Q: What does r2SCAN give for F impurity at the Σ9 (221)[1-10] symmetric tilt grain boundary in face-centered cubic Rh (lowest-energy site, one solute atom per 0.87 nm²)?
A: The shortest F-Rh distance from the solute is 2.06 Å, the Bader charge of the F solute is -0.68 e, the Hirshfeld magnetic moment of the F solute is 0.00 μB and the Voronoi volume of the F solute is 15.1 Å³.